We ran r2SCAN on the (001) surface of ThMn2Ge2 (I4/mmm) (slab: large) and found that its adsorption energy of Cl by r2SCAN is -2.95 eV.

When a MnCo2Al4(11-20) slab (No. 166) (slab: large) is calculated with r2SCAN, the adsorption energy of Cl by r2SCAN is -1.54 eV.

We ran r2SCAN on Pr2Al3Si (No. 25) and found that its adsorption energy of Cl by r2SCAN is -2.399 eV.

We ran r2SCAN on the (110) surface of NdIr2Zn9 (I41/amd) (slab: large) and found that its adsorption energy of Cl by r2SCAN is -1.95 eV, its adsorption energy of OH by r2SCAN is -1.19 eV and its adsorption energy of Cl less that of OH by r2SCAN is -0.753 eV.

We ran r2SCAN on an Al12Si(310) slab (No. 204) and found that its adsorption energy of Cl by r2SCAN is -1.607 eV.

We ran r2SCAN on W2Si (Fddd) (remark: −2.18 eV on another face) and found that its adsorption energy of Cl by r2SCAN is -1.97 eV.